Computed values

When Hf(NH2)Cl3 adsorbed on Hf/N-terminated HfN(100) is calculated with rev-vdW-DF2 (remark: the program warned about an electronic state), the d(Hf_ads–N_surf), shortest is 2.10 Å, the nearest-neighbour distance from adsorbate Hf to surface Hf is 3.15 Å, the d(Cl_ads–Hf_surf), shortest is 2.63 Å, the d(N_ads–Hf_surf), shortest is 2.30 Å, the r_max(Hf–Cl), adsorbate-internal bonds is 2.53 Å and the hafnium–nitrogen bond length in the adsorbate is 2.19 Å.